Simulation summary

- a 5-atom Rh cluster on TiN(111), with a full layer of O in the places of the next N, and H on one O in three, unreacted with the surface: r²SCAN+rVV10 (remark: this method missed its lab check; a larger cell may hold a lower, longer shape; rests on an intact structure that is metastable against reacting with the surface; its magnetic state differs between methods; an idealized termination; the flat form isn't level) energy of the heaped or upright form less the flat-lying form -1.07 eV
- NiSi(111) slab with Ni/Si termination and an adsorbed layer of Ni atoms, 1.16 nm² cell: rev-vdW-DF2 Φ at 0.9 adsorbates per nm² 4.92 eV, mean net charge per adsorbate from Bader analysis, coverage 0.9 per nm² -0.32 e, Φ at 2.6 adsorbates per nm² 4.92 eV, mean net charge per adsorbate from Bader analysis, coverage 2.6 per nm² -0.32 e, Φ at 5.2 adsorbates per nm² 4.71 eV, mean net charge per adsorbate from Bader analysis, coverage 5.2 per nm² -0.41 e
- Si(111), with one F on each top Si atom, etch step (*Si)3SiF + ClF(g) → (*Si)2SiF2 + *SiCl (ClF breaking the Si-Si back bond), 1.15 nm² cell: r²SCAN+rVV10 (remark: not checked against measurements) energy of adsorption before the reaction step (negative if bound) -0.18 eV
- electron-induced dipolar dissociation of gaseous TeOF2 into F⁻ and TeOF⁺: ωB97M-V//ωB97X-D3(BJ) (remark: not checked against measurements) thermochemical threshold at 0 K 10.19 eV
- the gas-phase ion-pair formation e⁻ + SiCl(OH)3 → SiCl(OH)2⁺ + OH⁻ + e⁻: PBE0-D3(BJ)//ωB97X-D3(BJ) (remark: not checked against measurements) thermochemical threshold at 0 K 11.18 eV
- non-crystalline In–Ga–Zn oxide with [In]:[Ga]:[Zn] = 1:2:1, Ga atom (with a share of the trapped electrons; neighbours O at 1.92, 1.93 and 1.96 Å; nearest metal Ga at 2.58 Å; 1.51 Å from the defect) at an O vacancy (charge 0; the missing O was bonded to 2 Ga and 1 Zn; nearest metals Ga at 1.5 Å, Ga at 1.6 Å, Zn at 2.1 Å, Zn at 3.4 Å and Ga at 3.5 Å): LAK ΔSCF on r²SCAN geometries (remark: not checked against measurements; a learned potential made the glass) ΔBE(Ga 2p) relative to the Ga mean in the defect-free film 0.03 eV
- Ge(110):H (1 H per top Ge), etch step (*Ge)(*GeH)2GeH + HF(g) → (*Ge)(*GeH)GeHF + *GeH2 (HF breaking the Ge-Ge chain bond), 1.36 nm² cell: r²SCAN+rVV10 (remark: its k-points omit Γ, so the gap may be too wide) vacuum-referenced highest occupied eigenvalue of the slab prior to the step -4.97 eV, lowest unoccupied level of the slab relative to the vacuum level before reaction -2.84 eV
- abstraction TS for BBr3(g) + CH3(g) → BBr2(g) + CH3Br(g), doublet path: ωB97X-D3(BJ) modulus of the imaginary frequency ω‡ 134 1/cm, sum of Hirshfeld atomic charges Σq over the fragment from reactant 1 -0.12 e, total spin population on the atoms of the first reactant 0.80
- an O vacancy near the interface of amorphous HfO2 on amorphous InGaZn4O7, 2.9 Å into the amorphous InGaZn4O7 from interface 2, total charge +1, reaction: H in the O vacancy → the vacancy + H on a nearby anion: r²SCAN + harmonic transition-state theory (remark: one path at one site in one model; an end point may not be fully relaxed; may include a change elsewhere in the stack; more than one step, with one saddle converged; only H's modes are counted; no tunnelling; not checked against measurements) forward-rate isotope ratio, H over D, at T = 125 °C 2.0, forward-rate isotope ratio, H over D, at T = 400 °C 1.6, factor by which the reverse reaction is faster with hydrogen than with deuterium at 125 °C 4.3, factor by which the reverse reaction is faster with hydrogen than with deuterium at 400 °C 2.5
- a-InZnO (In:Zn = 1:3), In atom (bonded to 5 O; to 6 O without the defect; 2.66 Å from the defect) at an O vacancy (charge +2; the missing O was bonded to 2 In and 2 Zn; nearest metals Zn at 1.8 Å, Zn at 2.4 Å, In at 2.6 Å, Zn at 2.6 Å and In at 2.7 Å): r²SCAN (remark: not checked against measurements; a learned potential made the glass; without the cell's charged background, about 0.2 eV higher per unit of positive charge; with the core hole its sign may differ) In 1s binding energy shift in the initial-state approximation, relative to the In mean in the pristine film -0.19 eV, defect-induced initial-state shift in the In 1s binding energy of the same atom 0.20 eV
- Al(CH3)ClF* -> Al(CH3)Cl* + F* on γ-TiAl(110) with Al termination: r²SCAN+rVV10//rev-vdW-DF2 (remark: this method puts whole depositions too far uphill; the slab's lower magnetic state isn't used) reaction energy E_rxn, non-interacting separate adsorbates 0.47 eV
- free-standing Hf0.5Zr0.5O2 slab (parent phase: polar orthorhombic Pca21, orientation: (011), cation layers: 8), polar axis c, Hf and Zr in alternate planes, with 1 NH3 taken up on each face per 37 Å² cell: r²SCAN+rVV10 (remark: not checked against measurements; it may have no barrier to the lower form; only metastable) effective coordination number (ECN) in cation layer 1, counting from the positively polarised face 5.8, effective coordination number (ECN) in cation layer 2, counting from the positively polarised face 6.9, effective coordination number (ECN) in cation layer 3, counting from the positively polarised face 6.3, effective coordination number (ECN) in cation layer 4, counting from the positively polarised face 6.5, effective coordination number (ECN) in cation layer 5, counting from the positively polarised face 6.3, effective coordination number (ECN) in cation layer 6, counting from the positively polarised face 6.6